DFT results

GaN, Sb dopant on a Ga site (SbGa), charge +1, spin 1/2, about C3v symmetry, nucleus: Ga with 4 N at 1.92 to 1.97 Å, 3.88 Å from the atom with the most spin, mean of 6 alike; DD-PBE0 on HSE06 geometries (remark: the isotropic part lacks core polarization); A_iso(⁶⁹Ga): -5.25 MHz; dipolar hyperfine coupling T(⁶⁹Ga) (A∥ = A_iso + 2T): 0.46 MHz